DFT results

amorphous SiO2 with 4.1 OH/nm², tetrakis(dimethylamido)hafnium adsorbed on a full inhibitor layer of benzotriazole (bound by benzotriazole + OH* → C6H4N3* + H2O; 2.1 per nm²), less one molecule per cell,, in-plane cell area 1.45 nm² by transition-state theory on optB88-vdW//r²SCAN+rVV10 (remark: not checked against measurements; one patch of a glass that a learned potential made; the reference layer relaxed to a lower form; the slab has a lower form; with estimated vibrations) → Arrhenius activation energy of molecular desorption at 250 °C 1.09 eV, log10 of the rate constant for non-dissociative desorption in s⁻¹ at 150 °C 7.8, log10 of the rate constant for non-dissociative desorption in s⁻¹ at 250 °C 10.3, log10 of the rate constant for non-dissociative desorption in s⁻¹ at 350 °C 12.0
gaseous GeMeI, name: iodo(methyl)germanium by ωB97M-V without VV10//ωB97X-D3(BJ) (remark: not checked against measurements) → static electronic polarizability (α_xx + α_yy + α_zz)/3 12.6 Å3
CH3CCHCCH* + O* → CH2CCHCCH* + OH* step on the (321) surface of Mo by r²SCAN+rVV10//rev-vdW-DF2 (remark: not checked against measurements) → ΔE_rxn (species adsorbed separately) 0.58 eV
gas-phase reaction Nb(NEtMe)5 + H2O → Nb(NEtMe)4(OH) + HNEtMe by ωB97M(2)//PBE0-D3(BJ) (remark: not checked against measurements) → heat of reaction at 298 K (ΔH, negative if exothermic) -44.1 kJ/mol
amorphous Ga2O3, O atom (bonded to 3 Ga; 2.28 Å from the defect) at interstitial H (charge -1; as H on metal; nearest metals Ga at 1.6 Å, Ga at 2.4 Å, Ga at 2.6 Å, Ga at 2.9 Å and Ga at 2.9 Å) by HSE06 on r²SCAN geometries (remark: such values missed their lab check; a learned potential made the glass; the structure isn't a minimum in HSE06; usually not the lowest form at this charge) → C_Q(¹⁷O) 5.75 MHz
gas-phase ion-pair formation e⁻ + Hf(MeCp)(NMe2) → Hf(MeCp)⁺ + NMe2⁻ + e⁻ by PBE0-D3(BJ)//ωB97X-D3(BJ) (remark: not checked against measurements; a ground state's spin is unsure) → thermodynamic energy threshold E_thr at 0 K 9.16 eV
hydroxylated bixbyite In2O3(111) [3.4 bridging OH nm⁻², 3.4 OH nm⁻² → Br], reaction OH(surface) + HBr(g) → Br(surface) + H2O(g), 1.78 nm² slab cell by RPBE//r²SCAN+rVV10 (remark: not checked against measurements) → mean energy of reaction for building up this coverage from zero -0.67 eV, mean ΔE_rxn from 2.3 nm⁻² up to this coverage -0.25 eV
gaseous MoCl5(NMe3), name: pentachloro(trimethylamine)molybdenum by ωB97M-V//ωB97X-D3(BJ) → energy change of the cation on relaxation from the neutral geometry (cation consists of weakly bound fragments) -0.65 eV, change in anion energy upon geometry optimization from the neutral structure -0.34 eV
amorphous phase of In-Ga-Zn-O with 3:1:2 cation stoichiometry, Ga atom (bonded to 5 O; 2.41 Å from the defect) at interstitial H (charge +1; as a hydroxyl; nearest metals Zn at 2.3 Å, Ga at 2.4 Å, Zn at 2.7 Å, In at 2.8 Å and Ga at 2.9 Å) by HSE06 on r²SCAN geometries (remark: such values missed their lab check; a learned potential made the glass) → ⁷¹Ga quadrupolar coupling constant C_Q -15.5 MHz
Ga1 N1, Ga monovacancy (VGa), charge -2, spin 1/2, about Cs symmetry, nucleus: N with 4 Ga at 1.94 to 1.96 Å, 2.97 Å from the atom with the most spin, mean of 2 alike by r²SCAN on HSE06 geometries → C_Q(¹⁴N) -0.06 MHz, Voronoi spin population of the atom 0.038 electrons
L12 TaRh3 [Pm-3m], (111) top surface, current along [10-1], single crystal with fully diffuse surfaces by r²SCAN + a Boltzmann size-effect model (remark: not checked against measurements; its bulk resistivity comes from a calculation that missed its lab check) → resistivity of a 5 nm wide square wire at 295 K 28.9 μΩ-cm, resistivity of a 10 nm wide square wire at 295 K 18.7 μΩ-cm, resistivity of a 20 nm wide square wire at 295 K 13.4 μΩ-cm
cubic CaAuBi, r²SCAN geometry by HSE06 + Boltzmann transport with a constant mean free path (remark: the same calculation in r2SCAN missed its lab check; without dispersion, so weakly bound layers or chains may lie too far apart; its Fermi surface is small, so slight doping could change this greatly) → ordinary Hall coefficient for ω_cτ ≪ 1 at 295 K (R_H < 0 for electrons) -185 ×10⁻¹⁰ m³/C
Cu (111), bare, reaction Mo(NMe2)4 → C8H23MoN4* + H* (by C-H scission; Mo(NMe2)4 = tetrakis(dimethylamido)molybdenum), in-plane cell area 0.88 nm² by r²SCAN+rVV10 (remark: crowded by its periodic images) → Bader charge of the reacting C atom at the transition state 0.55 e, Bader charge of the reacting H atom at the transition state -0.20 e
gaseous Ir(Me-amd)(C2H4)2, name: (N,N'-dimethylacetamidinato)bis(ethylene)iridium by ωB97X-D3(BJ) → bond angle ∠(N–Ir–N) 63 degrees
gas-phase ion-pair formation e⁻ + SiMe2(tBu) → SiMe(tBu)⁺ + CH3⁻ + e⁻ by B2GP-PLYP-D3(BJ)//ωB97X-D3(BJ) (remark: not checked against measurements) → thermodynamic energy threshold E_thr at 0 K 10.11 eV
W (110), bare, MoF6 adsorbed on a full inhibitor layer of acetylacetone (enol) (bound by Hacac → C5H7O2* + ½ H2; 2.7 per nm²), less one molecule per cell,, in-plane cell area 1.48 nm² by transition-state theory on rev-vdW-DF2//r²SCAN+rVV10 (remark: not checked against measurements; with estimated vibrations) → Arrhenius activation energy of molecular desorption at 400 °C 3.07 eV, log10 of the rate constant for non-dissociative desorption in s⁻¹ at 250 °C -13.0, log10 of the rate constant for non-dissociative desorption in s⁻¹ at 400 °C -6.4, log10 of the rate constant for non-dissociative desorption in s⁻¹ at 550 °C -2.2